Calculated properties

| compound | symmetry | system | method | remark | result | expt. |
|---|---|---|---|---|---|---|
| Cu2InGaO4 | R-3m, no. 166 | - | GGA-PBEsol | - | calculated electronic band gap 0.46 eV | - |
| B1 CaSe | - | - | GGA-PBEsol | - | average lattice thermal conductivity at 300 K 14.97 W/m-K; average lattice thermal conductivity of the isotopically pure crystal at 300 K 16.29 W/m-K | - |
| half-Heusler YNiSb | - | ε_[001] = -1.5%, uniaxial | GGA-PBEsol | without LO-TO splitting | highest phonon wavenumber at q = 0 (without LO–TO splitting) 212 1/cm | - |
| AuPd2In | P-3m1, no. 164 | - | GGA-PBEsol | - | electron-phonon resistivity at 300 K 8.7 micro-ohm cm | - |
| zinc-blende AlAs | F-43m | -0.5% uniaxial strain along [001] | GGA-PBEsol | - | Poisson's ratio from the Hill-averaged bulk and shear moduli 0.270; polycrystalline longitudinal sound velocity 5.827 km s⁻¹; shear sound speed (polycrystalline) 3.271 km s⁻¹; Debye temperature derived from elastic moduli 381.9 K | unstrained AlAs (F-43m): longitudinal speed of sound 5.7 km/s (approximate, derived from GaAs/AlAs superlattice line frequencies with elastic model, along growth axis, Raman folded acoustic phonons); unstrained AlAs (sphalerite, F-43m): Debye temperature 417 K; unstrained AlAs (zincblende, F-43m): Poisson's ratio 0.26 |
| SnGeSi4 | I-4m2, no. 119 | +1.5% isotropic strain within the (001) plane | GGA-PBEsol | - | volume 23.0 Å³/atom | - |
| C15 Rh2La | Fd-3m | - | DFT-LDA | - | calculated electronic band gap 0.00 eV | band gap 0 eV (a metal, no gap) |
| Si3HfCN3 | P4mm, no. 99 | - | r2SCAN meta-GGA | doubtful: it includes the strain energy of another functional's geometry | E_f -0.41 eV/atom | - |
| CdZnS2 | P-4m2, no. 115 | +2.4% isotropic strain within the (001) plane | GGA-PBEsol | - | bulk elastic modulus 65 GPa | - |
| fcc Hf | - | - | PET-OMAD-S (machine-learned potential) | - | VRH shear modulus G 29.96 GPa; VRH Young's modulus 82.40 GPa; elastic stiffness c11 124.8 GPa; elastic stiffness c12 102.7 GPa; elastic stiffness c44 56.90 GPa; Poisson's ratio from the Hill-averaged bulk and shear moduli 0.375 | Hf (hcp, P63/mmc): shear modulus 55.8 GPa, Young's modulus 138 GPa, Poisson's ratio 0.289 |
| Ge5Si | P3m1 | +1.5% biaxial strain in the (11-20) plane | GGA-PBEsol | - | cell length a 4.029 Å; unit-cell edge length c 9.908 Å; ρ 4.715 g cm⁻³; average nearest-neighbor distance 2.447 Å; minimum distance from Ge to its nearest neighbors 2.432 Å; longest Ge–neighbour distance in the first coordination sphere 2.493 Å | - |
| α-Ti | - | at 5 gigapascals | DFT-LDA | - | N(E) within ~0.2 eV of E_F 1.014 states/eV per atom; Fermi-surface average of v_F 2.666 10⁵ m/s | - |
| HfTiO4 | I41/amd, no. 141 | - | r2SCAN meta-GGA | - | calculated direct gap E_g,dir 4.046 eV | - |
| zincblende GaP | - | -0.5% isotropic strain within the (001) plane | r2SCAN meta-GGA | - | hole conductivity effective mass (directional harmonic mean) 0.228 m_e; strain-induced change in total energy 0.483 meV per atom; average in-plane stress (tensile positive) -0.767 GPa | unstrained GaP (F-43m): hole mass 0.6 m_e (single value) |
| InGaB2N4 | I-4, no. 82 | - | GGA-PBEsol | - | Debye temperature derived from elastic moduli 790.2 K | - |
| RuAgCu2 | P3m1, no. 156 | - | PET-OMAD-S (machine-learned potential) | without LO-TO splitting | highest phonon wavenumber at q = 0 (without LO–TO splitting) 247 1/cm | - |
| Ba | Im-3m, no. 229 | ε_[111] = +1.2%, uniaxial | r2SCAN meta-GGA | - | phonon-limited basal-plane resistivity at 300 K 25.43 micro-ohm cm; phonon contribution to the c-axis resistivity at 300 K 23.92 micro-ohm cm; electron-phonon mass enhancement parameter λ 0.214; 300 K electron mean free path 14.24 nm | unstrained Ba (Im-3m): resistivity 36 μΩ cm (293 K, electrical conductivity), resistivity 34 μΩ cm (298 K) |
| MoSiC2 | R3m, no. 160 | - | PET-OMAD-S (machine-learned potential) | without LO-TO splitting | highest phonon wavenumber at q = 0 (without LO–TO splitting) 779 1/cm | - |
| AlB3N4 | Cm, no. 8 | - | PET-OMAD-S (machine-learned potential) | - | volume 7.0 Å³/atom | - |
| wurtzite CdS | P63mc, no. 186 | at 6 gigapascals | GGA-PBEsol | - | electron effective mass m* 0.13 m_e | CdS (P63mc) at ambient pressure: electron mass 0.2 m_e (at Γ) |
| L12 TiRh3 | - | - | GGA-PBEsol | - | elastic stiffness c44 191.6 GPa; Poisson's ratio from the Hill-averaged bulk and shear moduli 0.262; polycrystalline longitudinal sound velocity 6.510 km s⁻¹; shear sound speed (polycrystalline) 3.700 km s⁻¹; Debye temperature derived from elastic moduli 511.7 K | Debye temperature 526 K (calorimetric) |
| TiPt2 | Cmmm, no. 65 | - | SCAN | - | magnetic moment per atom 0.19 μB/atom | - |
| fcc Al | - | +2% axial strain along [001] at fixed cross-section | GGA-PBE | - | ab-plane ρ × λ 5.136 10⁻¹⁶ Ω m²; c-axis resistivity–mean free path product 4.964 10⁻¹⁶ Ω m²; strain-induced change in total energy 2.165 meV per atom; σ (uniaxial, tension positive) 2.231 GPa | - |
| B2 PdBe | - | - | GGA-PBE | - | bulk elastic modulus 176 GPa | - |